Computed values

| Formula | Symmetry | Theory | Remark | Result |
|---|---|---|---|---|
| tetragonal MnCeSbO | P4/nmm, No. 129 | r²SCAN | - | calculated band gap 0.18 eV |
| cubic CdNi4Lu | F-43m, No. 216 | GGA-PBE | - | crystallographic density Dx 10.18 g/cm^3; energy relative to the most stable decomposition products -52 meV per atom; cohesive energy Ec 4.35 eV per atom; total DOS at the Fermi energy 0.75 per eV per atom |
| 2H-silver nickelate | P63/mmc, No. 194 | r²SCAN+rVV10 | - | magnetic moment 0.25 μ_B/atom |
| orthorhombic K2Ca2CuO8C2 | Cmce, No. 64 | r²SCAN | - | mean atomic volume 12.4 Å³ per atom |
| tetragonal sodium yttrium fluoride (NaYF4) | I41/amd, No. 141 | r²SCAN | - | G-modulus 35 GPa; E 88 GPa |
| trigonal Cr2TiC2Cl2 | P-3m1, No. 164 | r²SCAN+rVV10 | - | E_form -0.90 eV per atom |
| Na2TiTeO6 | R3 | r²SCAN+rVV10 | - | K0 93 GPa |
| Sc2ZnS4 thiospinel | - | HSEsol | - | magnetic moment 0.00 μ_B/atom |
| rhombohedral VSiO3 | R-3, No. 148 | r²SCAN+U | - | mean atomic volume 9.2 Å³ per atom |
| tetragonal LaSrF5 | P4/mmm, No. 123 | r²SCAN+rVV10 | - | E_form -4.35 eV per atom |
| MnCrGeO6 | P42nm | r²SCAN+U | - | magnetic moment 0.00 μ_B/atom |
| hexagonal Ba3AsN | P63/m, No. 176 | HSE | - | calculated band gap 1.87 eV |
| orthorhombic Co2MnTiAs2 | Pmn21, No. 31 | r²SCAN | the magnetic order is undecided | maximum local moment m_max 3.70 Bohr magnetons; net magnetization 0.00 T; abs((N_↑ − N_↓)/(N_↑ + N_↓)) at EF 0.0 %; energy of the lowest non-ferromagnetic order relative to the ferromagnetic state -1 meV per magnetic atom |
| K2Na2WO5 | C2/m | r²SCAN+rVV10 | - | G-modulus 20 GPa; E 54 GPa |
| WRu8Pt | Amm2 | r²SCAN | - | G-modulus 184 GPa; E 465 GPa |
| KSr2Ta3O10 | P4/mmm | HSE | - | calculated smallest direct band-gap energy Eg,dir 3.99 eV; crystallographic density Dx 6.49 g/cm^3; energy relative to the most stable decomposition products 24 meV per atom |
| orthorhombic FeNiOF3 | Amm2, No. 38 | GGA-PBE | - | magnetic moment 0.00 μ_B/atom |
| tetragonal BiPt2Ac2 | P4/mbm, No. 127 | GGA-PBE | - | mean atomic volume 28.0 Å³ per atom |
| rhombohedral Mg4As2Te | R-3m, No. 166 | HSE | - | calculated smallest direct band-gap energy Eg,dir 2.09 eV |
| Rb2AgRhF6 | Fm-3m | HSE | - | calculated band gap 3.80 eV |
| monoclinic Fe2MgSc3Si4 | Cm, No. 8 | r²SCAN | - | crystallographic density Dx 3.90 g/cm^3; energy relative to the most stable decomposition products 72 meV per atom; cohesive energy Ec 4.74 eV per atom; total DOS at the Fermi energy 0.47 per eV per atom |
| trigonal Au3TlS2 | P-3m1, No. 164 | HSEsol | - | calculated smallest direct band-gap energy Eg,dir 1.88 eV; crystallographic density Dx 9.43 g/cm^3; energy relative to the most stable decomposition products 66 meV per atom |
| orthorhombic Au2Lu7Te2 | Imm2, No. 44 | GGA-PBE | - | E_form -0.77 eV per atom |
| Cs2AgAs | Cmcm | r²SCAN | - | mean atomic volume 37.0 Å³ per atom |